Crystal  System  Functional  Remark  Result
aqueous equilibrium [NbO(O2)(OH)2(H2O)2]⁻ + H2O2 ⇌ [NbO(O2)2(H2O)2]⁻ + 2 H2O  ligand, in any protonation state: peroxide  ωB97M-V/SMD//B3LYP-D4 with no outer waters  not checked against measurements, and ωB97M-V/SMD's mean absolute error on binding constants is 8.1 log units  decadic logarithm of K<sub>eq</sub> at 25 °C 4.8; standard Gibbs free energy change for the reaction at 25 °C -27.4 kJ/mol
aqueous equilibrium [Sb(OH)4]⁻ + C6H6O2 ⇌ [Sb(C6H4O2)(OH)2]⁻ + 2 H2O  ligand, in any protonation state: catecholate  r2SCAN-D4/SMD//B3LYP-D4 with 12 explicit outer waters  not checked against measurements, and ωB97M-V/SMD's mean absolute error on binding constants is 1.8 log units  decadic logarithm of K<sub>eq</sub> at 25 °C 8.9
reaction [TeCl<sub>2</sub>(OH)<sub>2</sub>(H<sub>2</sub>O)] + Cl⁻ + H⁺ ⇌ [TeCl<sub>3</sub>(OH)(H<sub>2</sub>O)] + H<sub>2</sub>O in aqueous solution  -  LC-ωPBE-D3(BJ)/SMD//B3LYP-D4 with no outer waters and a literature proton hydration energy  not checked against measurements, and ωB97M-V/SMD's mean absolute error on binding constants is 8.1 log units  decadic logarithm of K<sub>eq</sub> at 25 °C 4.1
the aqueous equilibrium [Ge(OH)4] + C2H4O3 ⇌ [Ge(C2H2O3)(OH)2(H2O)] + H2O  ligand, in any protonation state: glycolate  DLPNO-CCSD(T)/CBS//B3LYP-D4 plus ωB97M-V/SMD solvation with no outer waters  not checked against measurements, and ωB97M-V/SMD's mean absolute error on binding constants is 8.1 log units  decadic logarithm of K<sub>eq</sub> at 25 °C -1.7
aqueous equilibrium [WO4]²⁻ + C2H4O2 + H2O ⇌ [WO2(C2H3O2)(OH)3]²⁻  ligand, in any protonation state: acetate  LC-ωPBE-D3(BJ)/SMD//B3LYP-D4 with no outer waters  not checked against measurements, and ωB97M-V/SMD's mean absolute error on binding constants is 8.1 log units  decadic logarithm of K<sub>eq</sub> at 25 °C -3.1
reaction [Ge(OH)<sub>6</sub>]²⁻ + C<sub>6</sub>H<sub>6</sub>O<sub>2</sub> ⇌ [Ge(C<sub>6</sub>H<sub>4</sub>O<sub>2</sub>)(OH)<sub>4</sub>]²⁻ + 2 H<sub>2</sub>O in aqueous solution  ligand, in any protonation state: catecholate  DLPNO-CCSD(T)/CBS//B3LYP-D4 plus ωB97M-V/SMD solvation with no outer waters  not checked against measurements, and ωB97M-V/SMD's mean absolute error on binding constants is 8.1 log units  decadic logarithm of K<sub>eq</sub> at 25 °C 14.7
reaction [MoO<sub>3</sub>(C<sub>2</sub>H<sub>3</sub>O<sub>2</sub>)(H<sub>2</sub>O)]⁻ + C<sub>2</sub>H<sub>4</sub>O<sub>2</sub> ⇌ [MoO<sub>3</sub>(C<sub>2</sub>H<sub>3</sub>O<sub>2</sub>)(C<sub>2</sub>H<sub>4</sub>O<sub>2</sub>)]⁻ + H<sub>2</sub>O in aqueous solution  ligand, in any protonation state: acetate  ωB97M-V/SMD//B3LYP-D4 with 12 explicit outer waters  not checked against measurements, and ωB97M-V/SMD's mean absolute error on binding constants is 1.8 log units  decadic logarithm of K<sub>eq</sub> at 25 °C -0.5; standard Gibbs free energy change for the reaction at 25 °C 2.7 kJ/mol
aqueous-phase complexation reaction WO(C<sub>6</sub>H<sub>4</sub>O<sub>2</sub>)(OH)<sub>2</sub>(H<sub>2</sub>O) + C<sub>6</sub>H<sub>6</sub>O<sub>2</sub> ⇌ WO(C<sub>6</sub>H<sub>4</sub>O<sub>2</sub>)(C<sub>6</sub>H<sub>5</sub>O<sub>2</sub>)(OH) + 2 H<sub>2</sub>O  ligand, in any protonation state: catecholate  LC-ωPBE-D3(BJ)/SMD//B3LYP-D4 with no outer waters  not checked against measurements, and ωB97M-V/SMD's mean absolute error on binding constants is 8.1 log units  decadic logarithm of K<sub>eq</sub> at 25 °C 0.8
reaction [TiOF<sub>3</sub>(OH)]²⁻ + HF ⇌ [TiOF<sub>4</sub>]²⁻ + H<sub>2</sub>O in aqueous solution  -  PBE0-D3(BJ)/SMD//B3LYP-D4 with no outer waters  not checked against measurements, and ωB97M-V/SMD's mean absolute error on binding constants is 8.1 log units  decadic logarithm of K<sub>eq</sub> at 25 °C 11.1
reaction [Ge(OH)<sub>4</sub>] + C<sub>6</sub>H<sub>8</sub>O<sub>7</sub> ⇌ [Ge(C<sub>6</sub>H<sub>6</sub>O<sub>7</sub>)(OH)<sub>2</sub>(H<sub>2</sub>O)] + H<sub>2</sub>O in aqueous solution  ligand, in any protonation state: citrate  LC-ωPBE-D3(BJ)/SMD//B3LYP-D4 with no outer waters  not checked against measurements, and ωB97M-V/SMD's mean absolute error on binding constants is 8.1 log units  decadic logarithm of K<sub>eq</sub> at 25 °C -1.5
aqueous equilibrium [TeO(OH)2(H2O)] + Cl⁻ + H2O + H⁺ ⇌ [TeCl(OH)3(H2O)2]  -  DLPNO-CCSD(T)/CBS//B3LYP-D4 plus ωB97M-V/SMD solvation with no outer waters and a literature proton hydration energy  not checked against measurements, and ωB97M-V/SMD's mean absolute error on binding constants is 8.1 log units  decadic logarithm of K<sub>eq</sub> at 25 °C 6.4
aqueous-phase complexation reaction Hf(OH)<sub>4</sub>(H<sub>2</sub>O)<sub>2</sub> + C<sub>3</sub>H<sub>7</sub>NO<sub>2</sub> ⇌ Hf(C<sub>3</sub>H<sub>6</sub>NO<sub>2</sub>)(OH)<sub>3</sub>(H<sub>2</sub>O) + 2 H<sub>2</sub>O  ligand, in any protonation state: L-alaninate  ωB97M-V/SMD//B3LYP-D4 with 12 explicit outer waters plus a DLPNO-CCSD(T) correction found without them  not checked against measurements, and ωB97M-V/SMD's mean absolute error on binding constants is 1.8 log units  decadic logarithm of K<sub>eq</sub> at 25 °C 1.9
reaction [TaO(OH)<sub>3</sub>(H<sub>2</sub>O)<sub>2</sub>] + HF ⇌ [TaF(OH)<sub>4</sub>(H<sub>2</sub>O)] + H<sub>2</sub>O in aqueous solution  -  ωB97M-V/C-PCM//B3LYP-D4 with no outer waters  not checked against measurements, and ωB97M-V/SMD's mean absolute error on binding constants is 8.1 log units  decadic logarithm of K<sub>eq</sub> at 25 °C 12.4
the aqueous equilibrium [MoO(OH)3(H2O)] + NH2OH ⇌ [MoO(NH2OH)(OH)3] + H2O  ligand, in any protonation state: hydroxylamine  PBE0-D3(BJ)/SMD//B3LYP-D4 with no outer waters  not checked against measurements, and ωB97M-V/SMD's mean absolute error on binding constants is 8.1 log units  decadic logarithm of K<sub>eq</sub> at 25 °C 7.1
complexation reaction [MoO<sub>4</sub>]²⁻ + C<sub>2</sub>H<sub>5</sub>NO<sub>2</sub> = [MoO<sub>3</sub>(C<sub>2</sub>H<sub>4</sub>NO<sub>2</sub>)(OH)]²⁻ in water  ligand, in any protonation state: glycinate  LC-ωPBE-D3(BJ)/SMD//B3LYP-D4 with no outer waters  not checked against measurements, and ωB97M-V/SMD's mean absolute error on binding constants is 8.1 log units  decadic logarithm of K<sub>eq</sub> at 25 °C -3.8
reaction [MoO<sub>2</sub>(OH)<sub>2</sub>(H<sub>2</sub>O)] + C<sub>4</sub>H<sub>6</sub>O<sub>5</sub> ⇌ [MoO<sub>2</sub>(C<sub>4</sub>H<sub>4</sub>O<sub>5</sub>)(H<sub>2</sub>O)<sub>2</sub>] + H<sub>2</sub>O in aqueous solution  ligand, in any protonation state: L-malate  DLPNO-CCSD(T)/CBS//B3LYP-D4 plus ωB97M-V/SMD solvation with no outer waters  not checked against measurements, and ωB97M-V/SMD's mean absolute error on binding constants is 8.1 log units  decadic logarithm of K<sub>eq</sub> at 25 °C 2.9
conversion of [RuO(O<sub>2</sub>)(OH)<sub>2</sub>(H<sub>2</sub>O)] to [RuO(HO<sub>2</sub>)(O<sub>2</sub>)(OH)(H<sub>2</sub>O)<sub>2</sub>] by uptake of one H<sub>2</sub>O<sub>2</sub> molecule in water  ligand, in any protonation state: peroxide  ωB97M-V/SMD//B3LYP-D4 with 12 explicit outer waters  not checked against measurements, and ωB97M-V/SMD's mean absolute error on binding constants is 1.8 log units; a ligand is largely a radical, so the oxidation state is only formal  decadic logarithm of K<sub>eq</sub> at 25 °C 1.6; standard Gibbs free energy change for the reaction at 25 °C -8.9 kJ/mol
reaction [TaF(OH)<sub>4</sub>(H<sub>2</sub>O)] + HF ⇌ [TaF<sub>2</sub>(OH)<sub>3</sub>(H<sub>2</sub>O)] + H<sub>2</sub>O in aqueous solution  -  PBE0-D3(BJ)/SMD//B3LYP-D4 with 12 explicit outer waters  not checked against measurements, and ωB97M-V/SMD's mean absolute error on binding constants is 1.8 log units  decadic logarithm of K<sub>eq</sub> at 25 °C 4.2
the aqueous equilibrium [Sb(OH)3] + C2H8O7P2 ⇌ [Sb(C2H6O7P2)(OH)(H2O)] + H2O  ligand, in any protonation state: 1-hydroxyethane-1,1-diphosphonate  PBE0-D3(BJ)/SMD//B3LYP-D4 with no outer waters  not checked against measurements, and ωB97M-V/SMD's mean absolute error on binding constants is 8.1 log units  decadic logarithm of K<sub>eq</sub> at 25 °C 6.8
reaction [SiO(OH)<sub>3</sub>]⁻ + C<sub>6</sub>H<sub>8</sub>O<sub>7</sub> ⇌ [Si(C<sub>6</sub>H<sub>6</sub>O<sub>7</sub>)(OH)<sub>3</sub>]⁻ + H<sub>2</sub>O in aqueous solution  ligand, in any protonation state: citrate  ωB97M-V/SMD//B3LYP-D4 with 12 explicit outer waters  not checked against measurements, and ωB97M-V/SMD's mean absolute error on binding constants is 1.8 log units  decadic logarithm of K<sub>eq</sub> at 25 °C 4.0; standard Gibbs free energy change for the reaction at 25 °C -22.6 kJ/mol
formation of [Sn(SO<sub>4</sub>)(OH)<sub>2</sub>(H<sub>2</sub>O)<sub>3</sub>] from [Sn(OH)<sub>4</sub>(H<sub>2</sub>O)<sub>2</sub>], HSO<sub>4</sub>⁻ and H⁺ in aqueous solution with release of H<sub>2</sub>O  ligand, in any protonation state: sulfate  PBE0-D3(BJ)/SMD//B3LYP-D4 with 12 explicit outer waters  not checked against measurements, and ωB97M-V/SMD's mean absolute error on binding constants is 1.8 log units  decadic logarithm of K<sub>eq</sub> at 25 °C 4.0
reaction [WOF<sub>4</sub>(OH)]⁻ + HF ⇌ [WOF<sub>5</sub>]⁻ + H<sub>2</sub>O in aqueous solution  -  r2SCAN-D4/SMD//B3LYP-D4 with no outer waters  not checked against measurements, and ωB97M-V/SMD's mean absolute error on binding constants is 8.1 log units  decadic logarithm of K<sub>eq</sub> at 25 °C 3.8
the aqueous equilibrium [MoOF5(OH)]²⁻ + HF ⇌ [MoOF6]²⁻ + H2O  -  r2SCAN-D4/SMD//B3LYP-D4 with 12 explicit outer waters  not checked against measurements, and ωB97M-V/SMD's mean absolute error on binding constants is 1.8 log units  decadic logarithm of K<sub>eq</sub> at 25 °C 3.2
ligand exchange [SbCl<sub>2</sub>(OH)<sub>2</sub>]⁻ + H⁺ + Cl⁻ → [SbCl<sub>3</sub>(OH)]⁻ + H<sub>2</sub>O in water  -  PBE0-D3(BJ)/SMD//B3LYP-D4 with 12 explicit outer waters  not checked against measurements, and ωB97M-V/SMD's mean absolute error on binding constants is 1.8 log units  decadic logarithm of K<sub>eq</sub> at 25 °C 1.6